Calculations on a sheet of trigonal P2WO8 (P-3m1, trigonal) (layer number N = 1) with rVV10 yield an ionization potential (IP) of 9.66 eV.